Calculated properties

Si2ON2 (Cmc21), interstitial Ar, with the pure elements as reservoirs by rev-vdW-DF2 with HSE06 band edges (remark: a lower state may be missing; not checked against measurements) → E_form (E_F at midgap) 2.27 eV, stable charge state q at midgap E_F 0.00 e